Simulation summary

Task: estimate the r2SCAN+rVV10 result for Ag₂SiS₃ (space group Cmc2₁, No. 36).
Answer: calculated electronic band gap 1.62 eV

Task: estimate the r²SCAN result for ScMgRuSb (space group F4̄3m, No. 216).
Answer: calculated electronic band gap 0.00 eV